Simulation summary

TiHf₅NiPt [Pmm2] was studied in PBEsol+DMFT, where its calculated energy band gap equals 0.0 eV.
Within N12, TaV₂Cr₄Mo [Pmmm] is found to have a calculated energy band gap of 0.0 eV.
CoCuAs [F4̄3m] was studied in MS-B86bl, where its calculated energy band gap equals 0.0 eV.
Within rev-vdW-DF2, Bi2Ge3O9 [P63/m] (-3.6% biaxial strain in the (11-20) plane, other dimensions held) is found to have a calculated energy band gap of 2.9 eV.
Within r2SCAN, SbNiH₆ [R3̄] (P = 3 GPa) is found to have a calculated energy band gap of 0.0 eV.
SnTe [Pnma] (sheared by +5.4% between the [010] and [001] axes) was studied in HSE06, where its calculated energy band gap equals 0.5 eV. As measured, unstrained SnTe (NaCl type, Fm-3m) has a band gap of 0.18 eV (at L).
KIBr [Cm] was studied in PBEsol, where its calculated energy band gap equals 1.3 eV.
Within HSE06+D3, C₁₄H₁₄Cl₂N₂O₄Pt [C2/c] (P = 3 GPa) is found to have a calculated energy band gap of 3.3 eV.
Within HSE06, Ca₂Ti₂O₅ [P4/mmm] is found to have a calculated energy band gap of 0.0 eV.
IrCu₄Al₅ [P4/mmm] was studied in HSE06, where its calculated energy band gap equals 0.0 eV.
Ti2CoNiSi2 [R3m] (+2% biaxial strain in the (0001) plane) was studied in HSE06, where its calculated energy band gap equals 0.0 eV.
SiS₂ [P6₃22] was studied in r2SCAN+rVV10, where its calculated energy band gap equals 1.8 eV.
Within PBEsol+DMFT, CoNi3Se4 [P-43m] (-1% biaxial strain in the (110) plane) is found to have a calculated energy band gap of 0.0 eV.
Na₂CuF₄ [P2₁/c] (ε_biax = +2.4% in the (010) plane) was studied in PBEsol+U, where its calculated energy band gap equals 3.0 eV.
Within HSE06, Ag₅PdAl₉ [R3] (ε_biax = +3.6% in the (101̄0) plane) is found to have a calculated energy band gap of 0.0 eV.
In₂PbMo₂O₈ [R3̄m] was studied in HSE06, where its calculated energy band gap equals 2.9 eV.